First-principles data

an adatom of In on free-standing monolayer phosphorene
functional: r2SCAN+rVV10 + SOC
remark: depends on the cell's size; a carrier spreads over the cell; such values missed their lab check
(0/+) charge transition level above the VBM: 0.59 eV
(0/+) charge transition level below the CBM: 0.44 eV
ε(+1/0) vs. vacuum: -4.61 eV

As on S's site in free-standing monolayer 1T-HfS2
functional: rev-vdW-DF2
remark: such values missed their lab check
(-/0) charge transition level above the VBM: 0.44 eV
(-/0) charge transition level below the CBM: 0.78 eV
ε(0/-1) vs. vacuum: -6.08 eV

MgAl<sub>2</sub>O<sub>4</sub> spinel, As<sub>i</sub> center
functional: DD-RSH-CAM
remark: a lower state may be missing; the host's gap may be too wide; this method missed its lab check
(+/3+) charge transition level above the VBM: 5.15 eV
(+/3+) charge transition level below the CBM: 4.09 eV
(0/+) charge transition level above the VBM: 5.36 eV
(0/+) charge transition level below the CBM: 3.88 eV
(-/0) charge transition level above the VBM: 6.45 eV
(-/0) charge transition level below the CBM: 2.79 eV

N_Se–V_Se complex with both defects in the same Se plane of free-standing monolayer 2H-WSe<sub>2</sub>
functional: rev-vdW-DF2
remark: such values missed their lab check
(0/+) charge transition level above the VBM: -0.25 eV
(0/+) charge transition level below the CBM: 1.85 eV
ε(+1/0) vs. vacuum: -5.57 eV
(-/0) charge transition level above the VBM: 0.57 eV
(-/0) charge transition level below the CBM: 1.03 eV
ε(0/-1) vs. vacuum: -4.74 eV

baddeleyite-type HfO<sub>2</sub>, Cu<sub>i</sub> center, lowest-energy structure taken separately for each charge
functional: HSE
remark: not checked against measurements
(+/2+) charge transition level above the VBM: 2.45 eV
pressure coefficient of ε(+2/+1) − E<sub>V</sub>: -5 meV/GPa
rate of change with pressure of E<sub>C</sub> − E<sub>T</sub> for the (+2/+1) level: 6 meV/GPa

GaN, Ir<sub>Ga</sub> center, total spin moment of 0 μB in the +2 charge state and 1 μB in the +1 charge state
functional: DD-r2SCAN
(+/2+) charge transition level above the VBM: 1.53 eV
(+/2+) charge transition level below the CBM: 2.16 eV

zircon-type HfSiO<sub>4</sub>, nearest-neighbor V<sub>O</sub>–V<sub>Hf</sub> pair, lowest-energy structure taken separately for each charge
functional: DD-r2SCAN
remark: not checked against measurements
(2-/0) charge transition level above the VBM: 2.38 eV
pressure coefficient of ε(0/-2) − E<sub>V</sub>: 12 meV/GPa
rate of change with pressure of E<sub>C</sub> − E<sub>T</sub> for the (0/-2) level: 12 meV/GPa

4H-SiC, Ti<sub>i</sub> center, total spin moment of 1 μB in the +3 charge state and 2 μB in the +2 charge state
functional: r²SCAN
remark: this method missed its lab check
(2+/3+) charge transition level above the VBM: 0.38 eV
(2+/3+) charge transition level below the CBM: 2.22 eV